DFT results

r²SCAN on HSE06 geometries gives Sc on Hf's site in HfZrO4 (Pc) (polar orthorhombic phase, Hf and Zr in alternate (001) planes, charge +1, spin 1, about C1 symmetry, nucleus: O with 1 Hf at 2.03 Å, 1 Sc at 2.14 Å and 1 Zr at 2.15 Å, 2.65 Å from the atom with the most spin) (remark: a lower, rearranged state exists) an e²qQ/h for ¹⁷O of -1.13 MHz and a spin density integrated over the atom's Voronoi cell of 0.105 electrons.
r²SCAN on HSE06 geometries gives a defect pair of a carbon-for-oxygen substitution and a chlorine-for-oxygen substitution in alpha-alumina (R3̄c, rhombohedral) (charge 0, spin 1/2, about C1 symmetry, nucleus: O with 4 Al at 1.86 to 1.96 Å, 2.69 Å from the atom with the most spin) an e²qQ/h for ¹⁷O of 2.15 MHz and a spin density integrated over the atom's Voronoi cell of 0.041 electrons.
r²SCAN on HSE06 geometries predicts that a defect pair of a fluorine-for-oxygen substitution and a titanium-for-hafnium substitution in monoclinic hafnium oxide (P2₁/c, monoclinic) (charge -1, spin 1, on the O site with 3 Hf at a mean 2.08 Å, about C1 symmetry, nucleus: O with 3 Hf at 2.10 to 2.19 Å and 1 Ti at 2.23 Å, 2.23 Å from the atom with the most spin) (remark: the sign means little, as η is near 1) has an e²qQ/h for ¹⁷O of 0.49 MHz.
r²SCAN on HSE06 geometries gives S on O's site in MgO (Fm-3m) (charge +3, spin 1/2, about C1 symmetry, nucleus: O with 6 Mg at 2.07 to 2.14 Å, 5.51 Å from the atom with the most spin) (remark: this charge is never the stable one) an e²qQ/h for ¹⁷O of -0.69 MHz and a spin density integrated over the atom's Voronoi cell of 0.027 electrons.
DD-PBE0 on HSE06 geometries predicts that Ti on Zr's site next to a vacancy of O in monoclinic ZrO2 (P21/c) (charge -1, spin 1/2, on the O site with 3 Zr at a mean 2.09 Å, about C1 symmetry, nucleus: O with 2 Zr at 2.03 to 2.12 Å and 1 Ti at 2.04 Å, 2.04 Å from the atom with the most spin) (remark: the sign means little, as η is near 1) has an e²qQ/h for ¹⁷O of -0.64 MHz.
r²SCAN on HSE06 geometries gives Zn on Y's site in cubic Y2O3 (Ia-3) (charge -2, spin 1/2, on the Y site with 6 O at a mean 2.28 Å, about C1 symmetry, nucleus: O with 4 Y at 2.22 to 2.29 Å, 3.67 Å from the atom with the most spin) (remark: this charge is never the stable one) an e²qQ/h for ¹⁷O of -0.95 MHz and a spin density integrated over the atom's Voronoi cell of 0.055 electrons.
r²SCAN on HSE06 geometries predicts that a cobalt-for-titanium substitution in rutile titanium dioxide (charge 0, spin 1/2, about C1 symmetry, nucleus: O with 2 Ti at 1.87 to 2.07 Å and 1 Co at 1.89 Å, 1.89 Å from the atom with the most spin) (remark: a lower, rearranged state exists) has an e²qQ/h for ¹⁷O of -5.29 MHz and a spin density integrated over the atom's Voronoi cell of 0.011 electrons.
r²SCAN on HSE06 geometries predicts that Pb on Si's site in α-quartz SiO2 (P3221) (charge -1, spin 1/2, about C1 symmetry, nucleus: O with 2 Si at 1.59 to 1.60 Å, 4.52 Å from the atom with the most spin) has an e²qQ/h for ¹⁷O of -4.91 MHz and a spin density integrated over the atom's Voronoi cell of 0.011 electrons.
DD-PBE0 on HSE06 geometries predicts that a vanadium-for-hafnium substitution in tetragonal hafnium silicate (HfSiO₄) (I4₁/amd, tetragonal) (charge -1, spin 1, about Cs symmetry, nucleus: O with 1 Si at 1.62 Å, 1 V at 2.10 Å and 1 Hf at 2.22 Å, 2.1 Å from the atom with the most spin, mean of 2 alike) (remark: the sign means little, as η is near 1) has an e²qQ/h for ¹⁷O of 3.40 MHz.
r²SCAN on HSE06 geometries gives a niobium-for-gallium substitution in β-gallium oxide (C2/m, monoclinic) (charge +1, spin 1/2, on the Ga site with 6 O at a mean 2.00 Å, about Cs symmetry, nucleus: O with 2 Ga at 1.88 Å and 1 Nb at 1.97 Å, 1.97 Å from the atom with the most spin) an e²qQ/h for ¹⁷O of 4.11 MHz and a spin density integrated over the atom's Voronoi cell of -0.003 electrons.